Calculated properties

At the rev-vdW-DF2 level, WOF4 adsorbed on the Si-terminated (112) surface of tetragonal WSi2 shows a shortest interfacial W–Si bond, adsorbate W to surface Si of 3.07 Å, a max. W-F bond length (adsorbate) of 1.88 Å and a W-O bond length of the adsorbed species of 1.70 Å.